Simulation summary

Formula, Space group, System, Theory, Enthalpy of formation [eV per atom], lab value
Ni3Ta5Ba, "Cmme, No. 67", -, DFT-r2SCAN, 0.16, -
NbBi2O5, "P2, No. 3", -, r2SCAN+rVV10, -2.00, -
FrRbKAs, F-43m, -, DFT-r2SCAN, -0.38, -
AlMnF7, "Imma, No. 74", -, DFT-r2SCAN, -3.12, -
NiHgSe2, "P-3m1, No. 164", -, r2SCAN+rVV10, -0.21, -
ZnCr2N, "P6_3/mmc, No. 194", -, DFT-r2SCAN, -0.38, -
YBi2CuO6, P2/m, no spin, r2SCAN+rVV10, -1.84, -
CrMgCsF6, "Imma, No. 74", -, r2SCAN+U, -3.39, -
GaCuTi6, "P4/mmm, No. 123", -, DFT-r2SCAN, -0.16, -
VTiO4, "Cm, No. 8", -, DFT-HSE06, -2.88, -
Pd2NiO5, "Cmcm, No. 63", -, r2SCAN+U, -0.60, -
Fe14B3F51, "R3, No. 146", -, r2SCAN+U, -2.67, -
Sn2Al2CuP5, "P2_12_12, No. 18", -, r2SCAN+rVV10, -0.36, -
AcCoNi2, R-3m, -, DFT-PBEsol, -0.10, -
SnBiBa3O4, "Pmmn, No. 59", -, DFT-r2SCAN, -2.16, -
InPdCoSc, "P4/nmm, No. 129", -, DFT-r2SCAN, -0.58, -
V2PdZnO6, "C2/m, No. 12", -, r2SCAN+U, -1.80, -
Ni2Sb2Se5, P-3m1, -, r2SCAN+rVV10, -0.25, -
In4YbBa5F24, "P4/m, No. 83", -, DFT-r2SCAN, -3.59, -
HgAg2GeTe4, "P-42c, No. 112", -, r2SCAN+rVV10, -0.06, -
MgSiO3, "Cmme, No. 67", -, DFT-r2SCAN, -3.00, "MgSiO3 (enstatite (orthorhombic), Pbca): formation enthalpy -1545.6 kJ/mol (298.15 K)"
WIrAu2Se6, "P2_1/m, No. 11", spin polarisation off, r2SCAN+rVV10, -0.25, -
Sc2ZrNbN5, Cmcm, no spin, DFT-r2SCAN, -1.72, -
TaPd2Se4, C2/m, -, r2SCAN+rVV10, -0.60, -